Compound; Case; Theory; Remark; Result
CCHCHCHCCHC(ads) → CHCCHCHCHC(ads) + C(ads) on Ir(111); -; RPBE//rev-vdW-DF2; not checked against measurements; reaction energy E_rxn, non-interacting separate adsorbates 0.12 eV
tetragonal (P42/nmc) ZrO2 doped with 12.5 at.% Ce (cation basis); stress-free, one quasi-random Zr28Ce4O64 cell; HSE06; not checked against measurements; calculated band gap (counting any defect levels) 4.2 eV
bare Co(0001) slab; "C atom (in CH3; bonded to 3 H, and to 3 Co of the surface) of the adsorbed product of the step SiMe3* → SiMe2* + Me* (earlier: SiMe3(NMe2) dissociates at its bond to NMe2), coverage 1.19 per nm²"; PBEsol ΔSCF on r²SCAN+rVV10 geometries; "not checked against measurements; the product may have lower forms"; C 1s core-electron binding energy shift (ΔCEBE) from C with 3 H and one Si as bonded neighbours in an isolated DMATMS molecule, adsorbate-free work function added -0.63 eV
amorphous Ga-Zn oxide (Ga:Zn = 1:5); O atom (bonded to 1 Ga and 2 Zn at 1.85 to 1.98 Å), defect-free, quenched sample 1; HSE06 on r²SCAN geometries; "such values missed their lab check; a learned potential made the glass"; ¹⁷O NMR quadrupolar coupling parameter C_Q 4.84 MHz